First-principles data

[HSE] Sr2Ag4Ga2SnSi [C2] (remark: doubtful: the cell and its end members may not have kept one structure): formation energy referenced to the Imm2 phases of SrAg2GaSn and SrAg2GaSi = -3.262 meV atom⁻¹